When 6H-SiC(000-1) with a NiBi2 overlayer is calculated with r2SCAN with HSE06 band edges (remark: this method failed its lab check), the n-type Schottky barrier is 1.19 eV and the p-type Schottky barrier is 1.72 eV.